Computed values

- Li3NaFr4Te4 (I-42m): GGA-PBEsol ΔHf -1.00 eV atom⁻¹
- Nb2TaGe2 (P4/mbm): BEEF-vdW (remark: doubtful: it includes the strain energy of another functional's geometry) ΔHf -0.37 eV atom⁻¹
- AlRu4Ti5 (P4/mmm): GGA-PBEsol ΔHf -0.66 eV atom⁻¹
- InCuMg2S4 (I-42m): HSE ΔHf -1.10 eV atom⁻¹
- Ga4Mo3 (Immm): SevenNet-0 (machine-learned potential) ΔHf -0.08 eV atom⁻¹
- Sn2Sc2Mg (P4/mbm): OFR2 (remark: doubtful: it includes the strain energy of another functional's geometry) ΔHf -0.54 eV atom⁻¹
- Bi2In3Sr2 (C2/m): HSE (remark: doubtful: it includes the strain energy of another functional's geometry) ΔHf -0.46 eV atom⁻¹
- MnGeTe3 (R-3), 2D form, 1 monolayer: DFT-LDA (remark: doubtful: it includes the strain energy of another functional's geometry) ΔHf 0.04 eV atom⁻¹